## SrFe2As2 (I4/mmm), (101) surface, 7.4 Å film
DFT (PBEsol) results
mean nearest-neighbor separation: 2.427 Å
distance between the top and bottom atomic planes of the slab: 5.630 Å
min. internuclear distance: 2.225 Å

## Ge2SSe (P21/m), sheet, 2 layers
rVV10 results
mean nearest-neighbor separation: 2.508 Å
thickness between the outermost atoms: 8.312 Å
average layer spacing d_avg: 5.622 Å